Ta2Pt3Se8 (Pbam) | r2SCAN | V/N 23.4 Å3/atom
K8Sb2O9 (C2/m) | r2SCAN | V/N 20.2 Å3/atom
ordered BiBr1.5Cl1.5 (P3) | HSE06+D3 | V/N 28.4 Å3/atom
InSnO3F (P4_2/m) | r2SCAN | V/N 16.0 Å3/atom